With r2SCAN, we obtain for monoclinic Sc₆SbP₂Se₃ (C2/m) a ⟨ε_2^inter⟩ (800–2500 nm) of 16. Calculations on Ti2InS (R3m) with r2SCAN yield a ⟨ε_2^inter⟩ (800–2500 nm) of 29. With r2SCAN, we obtain for tetragonal TiSnSe (P4/nmm) a ⟨ε_2^inter⟩ (800–2500 nm) of 15. Calculations on La2MgRh5B2 (P4/mbm) with r2SCAN yield a ⟨ε_2^inter⟩ (800–2500 nm) of 30. With r2SCAN, we obtain for TaRuRhPd (Pmmm) a ⟨ε_2^inter⟩ (800–2500 nm) of 34. Calculations on hexagonal NbNiZn (P6̄2m) with r2SCAN yield a ⟨ε_2^inter⟩ (800–2500 nm) of 37. Calculations on tetragonal ZrFeRh₄Zn₂ (P4/mmm) with r2SCAN yield a ⟨ε_2^inter⟩ (800–2500 nm) of 33. Calculations on tetragonal La₂Ir₅AlB₂ (P4/mbm) with r2SCAN yield a ⟨ε_2^inter⟩ (800–2500 nm) of 29. With r2SCAN, we obtain for trigonal HfTi₂Zn₃ (P3̄m1) a ⟨ε_2^inter⟩ (800–2500 nm) of 33. Calculations on monoclinic PtSc₄Se₂S (P2/m) with r2SCAN yield a ⟨ε_2^inter⟩ (800–2500 nm) of 18. Calculations on orthorhombic Ce₂Ru₂Sn (Cmmm) with r2SCAN yield a ⟨ε_2^inter⟩ (800–2500 nm) of 36. Calculations on monoclinic Zr₂GeSi (P2₁/m) with r2SCAN yield a ⟨ε_2^inter⟩ (800–2500 nm) of 36. Calculations on tetragonal WPt₂Ag (P4/mmm) with r2SCAN yield a ⟨ε_2^inter⟩ (800–2500 nm) of 49. Calculations on Ti3Ni7 (C2/m) with r2SCAN yield a ⟨ε_2^inter⟩ (800–2500 nm) of 39. With r2SCAN, we obtain for tetragonal Cu₄Au (I4/m) a ⟨ε_2^inter⟩ (800–2500 nm) of 12. With r2SCAN, we obtain for orthorhombic Nb₄CAs₂ (Pbam) a ⟨ε_2^inter⟩ (800–2500 nm) of 39. Calculations on cubic CoAlSi (F4̄3m) with r2SCAN yield a ⟨ε_2^inter⟩ (800–2500 nm) of 20. With r2SCAN, we obtain for orthorhombic Ag₅Sb (Cmmm) a ⟨ε_2^inter⟩ (800–2500 nm) of 31. With r2SCAN, we obtain for Sc4Ru2CuAl (R-3m) a ⟨ε_2^inter⟩ (800–2500 nm) of 30. Calculations on WNiPd (Cmcm) with r2SCAN yield a ⟨ε_2^inter⟩ (800–2500 nm) of 35. With r2SCAN, we obtain for orthorhombic La₃Pd₃Ga₈ (Immm) a ⟨ε_2^inter⟩ (800–2500 nm) of 31. Calculations on tetragonal BaAgAu₂Zn (I4̄m2) with r2SCAN yield a ⟨ε_2^inter⟩ (800–2500 nm) of 29. Calculations on monoclinic TlCuScS₃ (P2₁/m) with r2SCAN yield a ⟨ε_2^inter⟩ (800–2500 nm) of 4.5. Calculations on orthorhombic Rh₆In₅Al (Cmmm) with r2SCAN yield a ⟨ε_2^inter⟩ (800–2500 nm) of 20.